Simulation summary

At the hybrid DFT (HSE06) level, CsVSbI$_6$ (space group #149) shows a theoretical band gap of 2.89 eV.

According to DFT (r2SCAN), Pd$_5$Pt$_4$Ag (space group #123) has a mean Bader charge (Pd) of 0.09 e, a mean Bader charge (Pt) of -0.14 e and a mean Bader charge (Ag) of 0.11 e.

At the DFT (r2SCAN) level, BaAgAuSn$_2$ (space group #119) shows a reflectance (450 nm) of 53 %, a reflectance (550 nm) of 49 %, a reflectance (633 nm) of 44 % and a reflectance (650 nm) of 43 %.

According to DFT (r2SCAN), CaYIr (space group #12) has an elastic constant (C44) of 32.8 GPa, an elastic constant (C55) of 26.5 GPa, an elastic constant (C66) of 29.7 GPa, an elastic constant (C15) of 6.9 GPa, an elastic constant (C25) of 2.9 GPa and an elastic constant (C35) of 15.4 GPa.

According to r2SCAN+U, Fe2TeO6 (space group P42/mnm) has a distance to the next valence band of its spin of 0.26 eV.

According to DFT (r2SCAN), CoGe (space group #191) has a mean Bader basin volume (Co) of 11.1 Å³ and a mean Bader basin volume (Ge) of 15.8 Å³.

At the DFT (r2SCAN) level, LaRuSn$_3$ (space group #223) shows an interband ε2 (0.5 eV) of 29, an interband ε2 (0.75 eV) of 30, an interband ε2 (1 eV) of 26, an interband ε2 (1.25 eV) of 27, an interband ε2 (1.5 eV) of 28 and an interband ε2 (2 eV) of 26.

At the DFT (r2SCAN) level, Ba$_2$SrPt$_9$ (space group #166) shows a field gradient Vzz (Ba) of -1.01 ×10²¹ V/m², a field gradient's asymmetry (Ba) of 0.00, a quadrupole coupling size (Ba) of 5.75 MHz, a highest NQR line (Ba) of 2.87 MHz, a field gradient Vzz (Sr) of 8.65 ×10²¹ V/m² and a field gradient's asymmetry (Sr) of 0.00.

According to r2SCAN + SOC, CoBe$_4$Ga (space group #216) has a valence spin splitting of 11 meV and a conduction spin splitting of 0.00 meV.

According to DFT (r2SCAN), Ag3Al5 (space group Cm) has a mean Bader basin volume (Ag) of 19.4 Å³ and a mean Bader basin volume (Al) of 14.5 Å³.

According to r2SCAN+rVV10, La$_2$PS (space group #123) has a reflectance (450 nm) of 25 %, a reflectance (550 nm) of 22 %, a reflectance (633 nm) of 18 % and a reflectance (650 nm) of 17 %.

At the DFT (r2SCAN) level, Ti$_2$Ni$_2$Ir$_2$ZnAl (space group #115) shows a reflectance (450 nm) of 52 %, a reflectance (550 nm) of 53 %, a reflectance (633 nm) of 53 % and a reflectance (650 nm) of 54 %.